Computed values

compound, space group, method, result
tetragonal IrFe3U2P4, P-4m2, r2SCAN meta-GGA, magnitude of the U spin magnetic moment with spin-orbit coupling 1.45 μB
Bi2NiGaO6, R3, r2SCAN meta-GGA, magnitude of the Ni spin magnetic moment with spin-orbit coupling 1.65 μB
rhombohedral IrFeSr2, R3m, r2SCAN+rVV10, magnitude of the Fe spin magnetic moment with spin-orbit coupling 2.82 μB
tetragonal IrNiO4, I4_1md, r2SCAN meta-GGA, magnitude of the Ni spin magnetic moment with spin-orbit coupling 1.06 μB; total spin magnetization with SOC 1.01 μB per formula unit